First-principles data

RPBE on rescaled r²SCAN geometries predicts that a single S atom inserted into amorphous Ti<sub>35</sub>Si<sub>22</sub>N<sub>43</sub> (average over simulation cells, zero-point energy not included) (remark: not checked against measurements; the glass itself settled at a saddle, which makes this unsure; for H in metallic glasses such barriers are mostly above the measured ones; a learned potential made the glass) has an activation energy for permeation per atom relative to triplet S<sub>2</sub> gas of 1.51 eV.
r²SCAN gives an extra B atom in amorphous Ti60Ni40 (in one cell, at the highest saddle of the easiest endless path, with nearby atoms Ni 1.90, Ni 1.92, Ti 2.19, Ti 2.31, Ti 2.40, Ti 2.41 Å away, without zero-point energy) (remark: not checked against measurements; a learned potential made the glass) a permeation activation energy per atom, from α-rhombohedral B of 0.44 eV.